Calculated properties

1. formation of RuO(SiF3)F3 from RuOF4 and SiF2 via gas-phase insertion: PBE0-D3(BJ)//ωB97X-D3(BJ) (remark: the same calculation in ωB97M-V missed its lab check on transition metals' reaction enthalpies; a species has a lower, rearranged form) ΔH_rxn at 298 K -356.4 kJ mol⁻¹
2. the gas-phase reaction Ru(C2H5)Cp(CO)2 + Si(OH)(OSiH3)3 → Ru(OSi(OSiH3)3)Cp(CO)2 + C2H6, second reactant: a molecular model of a lone silanol; surface modeled: silica: PBE0-D3(BJ)//ωB97X-D3(BJ) (remark: not checked against measurements) ΔH_rxn at 298 K -19.0 kJ mol⁻¹
3. exchange reaction HfHF3(g) + BH3(g) → HfH2F2(g) + BH2F(g): CCSD(T)//ωB97X-D3(BJ) (remark: not checked against measurements) ΔH_rxn at 298 K 85.3 kJ mol⁻¹
4. gas-phase abstraction Ru(chd)(CO)3 + O → Ru(cyclo[CH2CHCHCHCHCH])(CO)3 + OH, chd: 1,3-cyclohexadiene: PBE0-D3(BJ)//ωB97X-D3(BJ) (remark: the same calculation in ωB97M-V missed its lab check on transition metals' reaction enthalpies) ΔH_rxn at 298 K -70.0 kJ mol⁻¹